Simulation summary

| crystal | symmetry | system | method | remark | result |
|---|---|---|---|---|---|
| barium magnesium oxide (Ba3MgO) | #221 | (001)-plane biaxial strain: +2% | optB88-vdW | - | average DOS within approximately ±0.2 eV of the Fermi level 0.959 states/eV per atom; ΔE vs. the undeformed cell 1.988 meV atom⁻¹; direction-averaged in-plane stress σ_ip (positive for tension) 0.530 GPa |
| Hf-Ti-Ni-W compound HfTiNi2W2 | #44 | - | r2SCAN+rVV10 | - | average DOS within approximately ±0.2 eV of the Fermi level 1.160 states/eV per atom |
| Bi-Pt compound Bi2Pt | #225 | - | DFT-LDA | - | average DOS within approximately ±0.2 eV of the Fermi level 0.346 states/eV per atom |
| ZrGeSb | #129 | - | DFT (PBEsol) | - | average DOS within approximately ±0.2 eV of the Fermi level 0.331 states/eV per atom |
| copper palladium phosphide (CuPdP) | #216 | - | SCAN | - | average DOS within approximately ±0.2 eV of the Fermi level 0.472 states/eV per atom; average band velocity magnitude at E_F 8.154 10⁵ m/s |
| bismuth telluride (BiTe) | #225 | - | TM | - | average DOS within approximately ±0.2 eV of the Fermi level 0.814 states/eV per atom; average band velocity magnitude at E_F 11.62 10⁵ m/s |
| AlIn2P2As | #164 | in the unit cell of In2AlP2Sb | PBEsol+D3 | - | average DOS within approximately ±0.2 eV of the Fermi level 0.490 states/eV per atom |
| Ti-Pt compound TiPt5 | #65 | - | r2SCAN meta-GGA | - | average DOS within approximately ±0.2 eV of the Fermi level 0.781 states/eV per atom |
| W3Co | Pm-3n | on the lattice of V3Co | DFT (PBEsol) | - | average DOS within approximately ±0.2 eV of the Fermi level 1.176 states/eV per atom; degree of spin polarisation around E_F -1.61 % |
| Sn3Se4TeS | #8 | in the unit cell of Pt3Se4TeS | optB88-vdW | - | average DOS within approximately ±0.2 eV of the Fermi level 0.285 states/eV per atom |
| CdMgPtSb | F-43m | - | N12-SX | - | average DOS within approximately ±0.2 eV of the Fermi level 0.437 states/eV per atom; average band velocity magnitude at E_F 9.005 10⁵ m/s |
| V-Fe-Pd compound VFe4Pd | #216 | in the unit cell of NbFe4Pd | OFR2 | doubtful | average DOS within approximately ±0.2 eV of the Fermi level 0.947 states/eV per atom; degree of spin polarisation around E_F -19.41 %; max. atomic spin moment m_s 2.100 Bohr magnetons |
| Ag-Al compound AgAl | #6 | - | HSE06 hybrid DFT | - | average DOS within approximately ±0.2 eV of the Fermi level 0.206 states/eV per atom |
| A15 RhNb3 | - | (001)-plane biaxial strain: +0.75% | r2SCAN-L | - | average DOS within approximately ±0.2 eV of the Fermi level 0.741 states/eV per atom; ΔE vs. the undeformed cell 2.347 meV atom⁻¹; direction-averaged in-plane stress σ_ip (positive for tension) 3.126 GPa |
| lanthanum rhodium carbide (La2RhC) | #71 | - | r2SCAN meta-GGA | - | average DOS within approximately ±0.2 eV of the Fermi level 0.760 states/eV per atom; average band velocity magnitude at E_F 3.434 10⁵ m/s; ħω_p (directional average) 3.448 eV; ρ × λ (directional average) 17.35 10⁻¹⁶ Ω m² |
| zirconium titanium carbide (Zr2TiC3) | #71 | - | r2SCAN meta-GGA | - | average DOS within approximately ±0.2 eV of the Fermi level 0.134 states/eV per atom; ħω_p (directional average) 3.315 eV; ρ × λ (directional average) 29.72 10⁻¹⁶ Ω m² |